DFT results

1. SiO2(101) (α-cristobalite) terminated by 2.4 OH and 2.4 trimethylsilyloxy groups per nm², band of the umbrella of CH3 bonded to Si (the lower in wavenumber of 2 such; one mode per cell) at the reacting site after the step O-H* + HfCl4 → O-HfCl3* + HCl, cell area 1.6 nm²: rev-vdW-DF2 (remark: not checked against measurements; one of several forms of this termination; the product may have lower forms) infrared intensity (per cell, field normal to the surface) 0.7 km/mol